Q: What does r2SCAN give for InAcSi (11-22) [#187] (remark: perhaps lowered by a distortion)?
A: The surface energy is 0.67 J m-2.